Simulation summary

With PET-OMat-S (machine-learned potential), we obtain for monoclinic Sc5In3C4S4 (space group Cm, no. 8) a B0 of 115 GPa. With HSE06, we obtain for RbAuS2 (space group P4/mbm) a B0 of 25 GPa.